Calculated properties

* ordered Ga0.5Al1.5O3 in R3: DFT (r2SCAN) net spin moment 0.00 μB per atom
* Li2CdCl4 in Imma: r2SCAN+rVV10 net spin moment 0.00 μB per atom
* LuCu4Al8 in I4/mmm: DFT (r2SCAN) net spin moment 0.00 μB per atom
* Ag2CeBa2S5 in C2/m: r2SCAN+rVV10 net spin moment 0.00 μB per atom
* RuCaP in P4/nmm: r2SCAN+rVV10 net spin moment 0.00 μB per atom
* Sr3O5C in Pnma: DFT (r2SCAN) net spin moment 0.00 μB per atom
* AuSr2O2I in R-3m: DFT (r2SCAN) net spin moment 0.00 μB per atom
* Li4AsCl in I41/amd: DFT (r2SCAN) net spin moment 0.00 μB per atom
* TiBaRa2O5 in Fmmm: DFT (r2SCAN) net spin moment 0.00 μB per atom
* Cu2Gd in P6/mmm: DFT (r2SCAN) net spin moment 0.00 μB per atom
* SnZnF4 in C2/c: DFT (r2SCAN) net spin moment 0.00 μB per atom
* Fe2TlAs2 in Cmcm: DFT (r2SCAN) net spin moment 0.00 μB per atom